With r2SCAN, we obtain for trigonal MgSnCl6 [P312] a hole mass (harmonic mean over directions) of 1.132 m_e, a shear modulus (Hill average) of 21.16 GPa, a Young's modulus (Hill average) of 53.37 GPa, an elastic constant C11 of 62.80 GPa and an elastic constant C12 of 22.86 GPa.

With PBEsol, we obtain for rhombohedral MgHgZn2Te4 [R3m] a hole mass (harmonic mean over directions) of 0.148 m_e.

Calculations on orthorhombic WMoTe4 [Cmm2] with rev-vdW-DF2 (remark: doubtful) yield a hole mass (harmonic mean over directions) of 1.682 m_e.

With r2SCAN+D3(BJ), we obtain for triclinic C14H14Cl2N2OZn [P-1] (pressure: 3 GPa) (remark: doubtful) a hole mass (harmonic mean over directions) of 1.884 m_e.